{"formula": "polar orthorhombic (Pca21) ZrO2 with La on 3.12% of the cation sites and Ta on 3.12% of the cation sites", "case": "fully relaxed, one Zr30LaTaO64 SQS, lowest unconstrained polarization switching pathway found for 32 f.u.", "xc": "HSE06 on r2SCAN+rVV10 geometries", "remark": "not checked against measurements", "transition-state energy for polarization switching, relative to the initial polar state [meV per formula unit]": 31.7}
{"formula": "orthorhombic Hf0.5Zr0.5O2(100) on amorphous SiO2", "case": "O atom (bonded to 2 Zr at 2.02 to 2.23 Å and 1 Hf at 2.11 Å; 3.0 Å from the defect's centre; 1.8 Å into the orthorhombic Hf0.5Zr0.5O2 from the interface) at an O vacancy (charge 0; 0.3 Å into the orthorhombic Hf0.5Zr0.5O2 from the interface) in a stack", "xc": "r2SCAN ΔSCF on HSE06 geometries", "remark": "atoms' shifts narrowly missed their lab check; one small model of the interface; the alloy is an ordered stand-in", "ΔE_B(O 1s) relative to the same atom in the defect-free system [eV]": -0.04}
{"formula": "gas-phase dissociation MoCl3(PMe3) → MoCl3 + PMe3", "xc": "r2SCAN-D4//ωB97X-D3(BJ)", "remark": "not checked against measurements; a ground state's spin is unsure", "bond dissociation energy at 0 K [eV]": 1.52}
{"formula": "the gas-phase oxidative addition IrCp(CO) + H2O → IrHCp(OH)(CO)", "xc": "transition-state theory with Eckart tunneling on r2SCAN-D4//ωB97X-D3(BJ)", "remark": "the same calculation in ωB97M-V missed its lab check on rates; needs a change of spin, so may be far slower; overstated, as the saddle lies below the reactants; may be far slower at low pressure; strong spin-orbit coupling is left out", "log10 of the high-pressure-limit rate constant (cm³ molecule⁻¹ s⁻¹) for the singlet pathway at 100 °C": -9.5, "log10 of the high-pressure-limit rate constant (cm³ molecule⁻¹ s⁻¹) for the singlet pathway at 200 °C": -10.2, "log10 of the high-pressure-limit rate constant (cm³ molecule⁻¹ s⁻¹) for the singlet pathway at 300 °C": -10.8, "log10 of the high-pressure-limit rate constant (cm³ molecule⁻¹ s⁻¹) for the singlet pathway at 400 °C": -11.2}
{"formula": "cleavage by H3PO4 in water of the Si–N bond of a corner Si(OH)-NH unit in the silicon nitride cage cluster Si4(NH)6 with its remaining corners capped by H", "case": "with 3 extra explicit water molecules and 1 M etchant, via an associative route", "xc": "PBE0-D3(BJ)/SMD//B3LYP-D4", "remark": "this method missed its lab check; the change with temperature is unreliable; ωB97M-V's Si-N barriers are far below those from measured etch rates", "lg(k/s⁻¹) per bond from Eyring theory at 80 °C and c(etchant) = 1 mol/L": 9.7, "lg(k/s⁻¹) per bond from Eyring theory at 160 °C and c(etchant) = 1 mol/L": 10.2}
{"formula": "gas-phase CO⁺ formation via e⁻ + RuBr2(CO)4 → RuBr2(CO)3 + CO⁺ + 2e⁻", "xc": "B2GP-PLYP-D3(BJ)//ωB97X-D3(BJ)", "remark": "not checked against measurements", "E_th (thermochemical, 0 K) [eV]": 15.30}
{"formula": "bare Si(001) slab with the (2×1) reconstruction", "case": "band of the rock of SiH2 bonded to C and Ge (mixed with the rock of CH3 bonded to Si; one mode per cell) at the reacting site after the step SiH3CH3(g) → SiH2CH3* + H* (at the two atoms of one dimer (bare Si and bare Ge)), simulation cell of 2.4 nm²", "xc": "DFT (PBEsol)", "remark": "the product may have lower forms", "harmonic frequency [1/cm]": 418}
{"formula": "isolated neutral Cu–Ta atom pair", "case": "lowest-lying state found, measured from the free-atom dissociation limit", "xc": "scalar-relativistic CCSD(T)", "remark": "not checked against measurements; less sure, as one determinant describes the pair poorly", "potential energy of interaction with the atoms 0.35 Å apart [eV]": 7519.2, "potential energy of interaction with the atoms 0.7 Å apart [eV]": 727.9}
{"formula": "gas-phase dissociation AlH(iBu)⁺ → AlH + iBu⁺ (rearranged)", "xc": "ωB97M-V//ωB97X-D3(BJ)", "remark": "not checked against measurements", "ΔE_diss(0 K) [eV]": 2.04}
{"formula": "scission of the boron–fluorine bond of the anion [BF3-F]⁻ by aqueous OH⁻", "case": "reactants plus 3 explicit H2O, etchant conc. 1 M, direct non-adduct route", "xc": "DLPNO-CCSD(T)/CBS//B3LYP-D4 plus ωB97M-V/SMD solvation", "remark": "this method missed its lab check; continuum solvation is poor at so high a charge", "ΔG of the reactant complex vs. separated reactants (25 °C) [kJ mol⁻¹]": 34.7, "Gibbs free energy of the transition state (B–O formation, B–F cleavage and H transfer) relative to the separated reactants at 25 °C [kJ mol⁻¹]": 198.1, "relative Gibbs energy of the post-reaction complex (25 °C, separated reactants as zero) [kJ mol⁻¹]": -7.2}
{"formula": "atomic N adsorbed on β-Si3N4(0001) with 6.0 NH2 and 6.0 NH per nm²", "case": "coverage 0.67 per nm²", "xc": "r2SCAN+rVV10", "remark": "at best metastable, as a reacted form is lower in r2SCAN+rVV10; a bond of the surface opens", "distortion energy of the surface on adsorption [eV]": 4.24, "interaction energy of the deformed adsorbate and surface [eV]": -5.59, "nonlocal dispersion contribution to the adsorption energy [eV]": -0.11, "change in zero-point vibrational energy on adsorption [eV]": 0.12, "highest normal-mode wavenumber of the adsorbate in the harmonic approximation [1/cm]": 1343}
{"formula": "SiH(NMe2)3 adsorbed on fluorinated monoclinic HfO2(-111), with 18.3 F per nm²", "case": "not dissociated, surface concentration 0.76E14 cm-2", "xc": "r2SCAN+rVV10", "remark": "the surface is metastable, as it has a lower form; a bond of the surface opens", "shortest N_ads–Hf_surf bond distance [Å]": 2.33, "largest Δd(Si-N) on adsorption [Å]": 0.081, "largest Δd(C-N) on adsorption [Å]": 0.049, "largest Δd(Si-H) on adsorption [Å]": -0.022}
{"formula": "CuO(dmap) adsorbed on Cu(111)", "case": "dmap: 1-dimethylamino-2-propoxide", "xc": "rev-vdW-DF2", "shortest Cu(adsorbate)–Cu(surface) bond length [Å]": 2.53, "smallest bond length between O of the adsorbate and Cu of the surface [Å]": 1.98, "longest C-C bond length in the adsorbate [Å]": 1.53, "adsorbate C–O bond length [Å]": 1.42, "adsorbate Cu–N bond length [Å]": 1.95, "maximum C-N bond length within the adsorbate [Å]": 1.50}
{"formula": "5-layer stack of WS2 in AbA BcB CaC BcB AbA stacking", "case": "stacking listed bottom to top, anions in uppercase", "xc": "DFT-LDA", "remark": "not checked against measurements", "valence band edge referenced to the upper vacuum level [eV]": -5.167, "conduction band edge with respect to the vacuum level above the slab [eV]": -4.217}
{"formula": "Ti(OiPr)4 adsorbed on Mo(110), with half a layer of O in threefold hollows (2×1)", "case": "not dissociated, surface concentration 0.55E14 cm-2", "xc": "vdW-DF2", "remark": "not checked against measurements; at best metastable, as a reacted form is lower in r2SCAN+rVV10", "ΔE_ads (negative means binding) [eV]": -1.65}
{"formula": "NiSb2", "sg": "Pnnm", "case": "geometry optimized at the r²SCAN level, axis convention c < a < b", "xc": "r2SCAN + SOC + Boltzmann transport with a constant mean free path", "remark": "not checked against measurements", "Δρ_⊥/ρ_0 (orbital, averaged over three axes, Bλ = 100 T·nm) [%]": 1.5, "Δρ_⊥/ρ_0 (orbital, averaged over three axes, Bλ = 1000 T·nm) [%]": 46, "three-axis-averaged longitudinal orbital magnetoresistance at Bλ = 100 T·nm [%]": 0.56, "three-axis-averaged longitudinal orbital magnetoresistance at Bλ = 1000 T·nm [%]": 13}
{"formula": "amorphous InGaZnO4", "case": "interstitial H (charge 0; as H on metal; nearest metals Zn at 1.8 Å, Ga at 2.5 Å, Ga at 2.6 Å, Ga at 2.8 Å and Zn at 2.9 Å)", "xc": "r2SCAN meta-GGA", "remark": "not checked against measurements; a learned potential made the glass; the structure isn't a minimum in HSE06; this form is never the stable one in HSE06", "standard deviation of the full EPR spectrum due to In, Ga and H hyperfine splittings [mT]": 19.5, "standard deviation of the full EPR spectrum due to In, Ga and H hyperfine splittings excluding the largest-contributing nucleus [mT]": 3.5, "participation ratio P of the spin distribution (~170-atom cell, whole cell = 1)": 0.030}
{"formula": "free-standing (0001) film of 4 cation layers cut from layered hexagonal (P63/mmc) GaN", "case": "clean slab, indexed to a 3.3 × 3.3 × 4.7 Å bulk cell", "xc": "r2SCAN+rVV10", "remark": "not checked against measurements", "mean cation Bader charge Q_B in cation layer 1 from the higher-vacuum-level side [e]": 1.62, "mean cation Bader charge Q_B in cation layer 2 from the higher-vacuum-level side [e]": 1.67, "mean cation Bader charge Q_B in cation layer 3 from the higher-vacuum-level side [e]": 1.67, "mean cation Bader charge Q_B in cation layer 4 from the higher-vacuum-level side [e]": 1.62}
{"formula": "CH4_ads → CH3_ads + H_ads on silicon-terminated tetragonal WSi2(112)", "xc": "harmonic transition-state theory on optB88-vdW//rev-vdW-DF2", "remark": "the same calculation in rev-vdW-DF2 missed its lab check on barriers", "base-10 logarithm of the forward reaction rate constant in s⁻¹ at 200 °C": -4.7, "base-10 logarithm of the forward reaction rate constant in s⁻¹ at 300 °C": -2.1, "base-10 logarithm of the forward reaction rate constant in s⁻¹ at 400 °C": -0.3, "log10 of the reverse rate coefficient in s⁻¹ per surface site at 300 °C, for unit coverages of the reacting species": -7.4, "log10 of the probability of reaction per surface impingement from the gas at 300 °C": -13.1}
{"formula": "one tin atom incorporated on the cobalt sublattice of CoSi at 0.1 Å below the Co/Si-terminated (100) face", "case": "off-site relaxation of Sn", "xc": "BEEF-vdW on rescaled rev-vdW-DF2 geometries", "remark": "the same calculation in rev-vdW-DF2 missed its lab check on pure metals; metastable, as the impurity lies lower away from the site", "solute segregation energy (zero at the corresponding site 4.3 Å deep, negative where this site is more stable) [eV]": -4.50}
{"formula": "isolated neutral Ar–As atom pair", "case": "lowest state found, impact parameter b = 0, vs. E_cm", "xc": "scalar-relativistic PBE0", "remark": "not checked against measurements", "closest-approach distance at 1000 eV [Å]": 0.523, "closest-approach distance at 3000 eV [Å]": 0.3491}
{"formula": "unsupported 5-cation-layer Hf0.5Zr0.5O2 (101) slab cleaved from the tetragonal P42/nmc phase", "case": "indexed using lattice parameters 3.6, 3.6 and 5.2 Å, alternating planes of hafnium and zirconium, uptake of 6 H2O per 45 Å² cell on each face", "xc": "one-shot HSE06 on r2SCAN+rVV10 orbitals and geometries", "remark": "the same calculation in r2SCAN+rVV10 missed its lab check", "surface energy γ (mean of both faces, relative to the crystal and free H2O at 0 K) [J m⁻²]": -0.59, "ΔE_ads per H2O vs. the bare slab (exothermic if negative) [eV]": -0.831}
{"formula": "LiPdIn2", "sg": "Fm-3m", "xc": "TASK", "remark": "not checked against measurements", "resistivity–mean free path product, constant-λ approximation [×10⁻¹⁶ Ω m²]": 11.6}
{"formula": "gas-phase dissociative electron attachment e⁻ + ZnEt(nBu) → ZnEt + nBu⁻", "xc": "PBE0-D3(BJ)//ωB97X-D3(BJ)", "remark": "not checked against measurements", "E_th (thermochemical, 0 K) [eV]": 2.89}
{"formula": "near-interfacial Zn-on-In defect (H added) in Al2O3 (amorphous) on In2O3(001) (bixbyite)", "case": "3.9 Å past interface 1 into the bixbyite In2O3", "xc": "HSE06 hybrid DFT", "remark": "one site in one model", "total spin magnetization in charge state 0 [μB]": 0.00}
{"formula": "a-Al2O3 (7.2 OH/nm²)", "case": "tris(dimethylamino)(methyl)silane adsorbed, supercell area of 1.11 nm²", "xc": "transition-state theory on optB88-vdW//r2SCAN+rVV10", "remark": "not checked against measurements; one patch of a glass that a learned potential made; the slab has a lower form", "Arrhenius parameter E_a of molecular desorption at 250 °C [eV]": 1.13, "150 °C rate constant for desorption as the intact molecule, as log10(k/s⁻¹)": 8.0, "250 °C rate constant for desorption as the intact molecule, as log10(k/s⁻¹)": 10.6, "350 °C rate constant for desorption as the intact molecule, as log10(k/s⁻¹)": 12.3}
{"formula": "the gas-phase ligand exchange SiH3N(CH3)2 + SiH2I2 → SiH3I + SiH2IN(CH3)2", "xc": "transition-state theory with Eckart tunneling on ωB97M-V//ωB97X-D3(BJ)", "remark": "not checked against measurements", "log10 of the per-collision reaction probability at 100 °C in the high-pressure limit": -13.4, "log10 of the per-collision reaction probability at 200 °C in the high-pressure limit": -12.0, "log10 of the per-collision reaction probability at 300 °C in the high-pressure limit": -11.0, "log10 of the per-collision reaction probability at 400 °C in the high-pressure limit": -10.3}
{"formula": "reaction Rh(acac)(cod)* → Rh(cyclo[CH2CH2CHCHCH2CHCHCH])(acac)* + H* on Rh(211)", "case": "acac: acetylacetonate, cod: 1,5-cyclooctadiene", "xc": "rev-vdW-DF2", "remark": "this method puts whole depositions too far uphill", "reaction energy E_rxn, non-interacting separate adsorbates [eV]": -1.34}
{"formula": "isolated neutral B–In atom pair", "case": "lowest-lying state found, measured from the free-atom dissociation limit", "xc": "scalar-relativistic PBE0", "remark": "not checked against measurements", "potential energy of interaction with the atoms 0.4 Å apart [eV]": 970.5, "potential energy of interaction with the atoms 0.45 Å apart [eV]": 717.2, "potential energy of interaction with the atoms 0.5 Å apart [eV]": 542.6, "potential energy of interaction with the atoms 0.6 Å apart [eV]": 313.6, "potential energy of interaction with the atoms 0.7 Å apart [eV]": 183.0, "potential energy of interaction with the atoms 0.8 Å apart [eV]": 110.2}
{"formula": "AlN", "case": "nitrogen vacancy neighboring germanium replacing aluminum, ground-state configuration in each charge state", "xc": "DD-r2SCAN", "remark": "not checked against measurements", "defect relaxation volume in charge state +1 at E_F = E_VBM [Å3]": 0.8, "relaxation volume ΔV_rel of the +1 charge state, Fermi energy at the conduction band edge [Å3]": 7.9, "slope of defect formation energy vs. (001) biaxial tensile strain, charge state +1, Fermi level at VBM [meV/%]": 70, "strain derivative of the defect formation energy for uniaxial stress along [100] (tensile strain positive), charge state +1, E_F at the VBM, minimum over defect orientations [meV/%]": 2, "maximum strain derivative of the defect formation energy over orientations, uniaxial tension along [100], charge state +1, Fermi level at the VBM [meV/%]": 71}
{"formula": "reaction Ru(dmbd)(CO)* → Ru(dmbd)* + CO* on Al-terminated RuAl(100)", "case": "dmbd: 2,3-dimethylbutadiene", "xc": "optB88-vdW//rev-vdW-DF2", "remark": "the same calculation in rev-vdW-DF2 missed its lab check", "forward activation barrier from the adsorbed reactant [eV]": 1.88}
{"formula": "AlN (wurtzite), Mg content 25% and Ta content 12.5% of cation sites", "case": "(0001) film, biaxial strain ε = -2%, one Al30Mg12Ta6N48 quasirandom cell, no domain walls", "xc": "r2SCAN+rVV10", "remark": "not checked against measurements", "piezoelectric tensor component e33 [C/m2]": 1.50, "piezoelectric tensor component e31 [C/m2]": -0.66, "piezoelectric tensor component e15 [C/m2]": -0.43, "piezoelectric stress constant e31,f of a clamped thin film [C/m2]": -1.25}